Computed values

Ge dangling bond backed by Ge_2O, with added SH, in the interface region of HfO2 on a Ge(001) substrate, depth 0.3 Å in the Ge, lower (001) face against HfO2, interface 2 by HISS (remark: one site in one model; a metastable level in HSE06; a lower structure may be missing; the passivant also bonds to other atoms; the same calculation in HSE06 missed its lab check) → defect level (+2/+1) above E_V of germanium 0.89 eV
a Ge vacancy near the interface of GeO2 on Ge(001), 0.9 Å into the Ge from interface 1, at a site bonded to 2 Ge + 2 O by hybrid DFT (HSE06) (remark: one site in one model; one charge is only metastable; includes a wider rearrangement of the stack; not converged with the cell's size; this method missed its lab check) → defect level (-2/-3) above E_V of germanium 0.91 eV, E_C − E_t (-2/-3, Ge) -0.25 eV, ε(-2/-3) − E_VBM, a-GeO2 4.46 eV, separation between the amorphous GeO2 conduction-band edge and the -2/-3 trap level, E_C − E_t 0.73 eV
oxygen vacancy (V_O) in the vicinity of the SiO2/Ge(001) interface, site in the amorphous SiO2 film, 2.8 Å off interface 2, CN = 2 (Si) by HISS (remark: one site in one model; one charge is only metastable; the same calculation in HSE06 missed its lab check) → defect level (+1/0) above E_V of germanium -1.65 eV
interstitial H near the interface of pseudomorphic Ge on Si(001), 4.1 Å into the Si from interface 1, bonded to 2 Si at charge +1, bonded to 1 Si at charge -1 by hybrid DFT (HSE06) (remark: one site in one model; one charge is only metastable; this method missed its lab check) → defect level (0/-1) above E_V of germanium -0.34 eV, E_C − E_t (0/-1, Ge) 0.78 eV, defect level (0/-1) above E_V of silicon 0.63 eV, E_C − E_t (0/-1, Si) 0.50 eV
V_O + F near the Al2O3/Ge(001) interface, 0.4 Å from the upper (001) face of Ge, interface 1, into amorphous Al2O3 by HISS (remark: one site in one model; one charge is only metastable; includes a wider rearrangement of the stack; the same calculation in HSE06 missed its lab check) → defect level (-2/-3) above E_V of germanium 1.01 eV